DFT results

An O atom (bonded to 2 In and 1 Ga; 3.11 Å from the defect) at an O vacancy (charge +2; the missing O was bonded to 1 In, 1 Ga and 2 Zn; nearest metals In at 2.3 Å, Zn at 2.4 Å, Zn at 2.5 Å, Ga at 2.8 Å and Zn at 3.4 Å) in InGaZnO4 (amorphous, low density, 5.24 g/cm³) was studied in r2SCAN (remark: such values missed their lab check; a learned potential made the glass), where its C_Q(¹⁷O) equals 6.07 MHz and its electric field gradient asymmetry parameter equals 0.38.